First-principles data

Task: estimate the r2SCAN meta-GGA result for an alpha-dicobalt silicide(110) slab (5.8 Å thick layer).
Answer: spin polarisation near the Fermi level -25.06 % and max. atomic spin moment m_s 1.640 μ_B

Q: What does DFT (PBEsol) give for an ordered Ga₀.₄Al₀.₆P(100) slab [C2, monoclinic] (12.9 Å thick layer)?
A: The conduction band minimum below the vacuum level is 4.66 eV.